In the lab, BeO (P63mc) shows a density of 3.01 g/cm³ (theoretical density) and a cohesive energy of 1175 kJ/mol (atomization energy of the solid, per formula unit). At the r2SCAN+rVV10 level, wurtzite BeO shows a density of 3.03 g/cm3, an energy relative to competing phases of -2986 meV per atom and an energy of cohesion of 6.37 eV per atom.

According to r2SCAN0, TaHf15O32 [P1, triclinic] (remark: the magnetic order is undecided) has a net magnetic moment μ of 0.02 μB per atom.

According to r2SCAN+rVV10, RhIn7Hg16Ag8Se32 [P1, triclinic] has a net magnetic moment μ of 0.00 μB per atom.

At the r2SCAN+rVV10 level, ZrCu2Te3 [C2/m, monoclinic] shows an atomic volume of 24.8 Å³/atom.

According to r²SCAN, Zr2SiAsTe2 [P-4m2, tetragonal] has a net magnetic moment μ of 0.00 μB per atom.

According to HSE06, Al4CdSb4S [R3m, rhombohedral] has an atomic volume of 28.6 Å³/atom.

At the r²SCAN level, the (100) surface of antiperovskite Lu3InN [Pm-3m] shows a specific surface energy of 1.27 J/m^2.

According to r²SCAN, Ru7Co [P-6m2, hexagonal] has a shear modulus of 173 GPa and a Young's modulus of elasticity of 439 GPa.

According to r²SCAN, MgBa2Li6 [C2/m, monoclinic] has a ΔEf of 0.01 eV per atom.

At the r2SCAN+rVV10 level, a (010) slab of Al2Sr2O5 [Ima2, orthorhombic] shows a specific surface energy of 1.61 J/m^2.

At the the study of a defect (r2SCAN+rVV10, against HSE06's band edges) level, C at the Te position in Cd2TeSe [P-4m2, tetragonal] shows a defect formation energy (DFE) with EF at the center of the band gap, under defect-favoring growth conditions of 4.63 eV.

At the r²SCAN level, ZnSnAsP [Cc] shows a net magnetic moment μ of 0.00 μB per atom.